Computed values

- NiP₄ (C2/m): DFT-r2SCAN elastic constant (C44) 31.5 GPa, elastic constant (C55) 47.7 GPa, elastic constant (C66) 32.3 GPa, elastic constant (C15) 1.1 GPa, elastic constant (C25) -4.0 GPa, elastic constant (C35) 4.4 GPa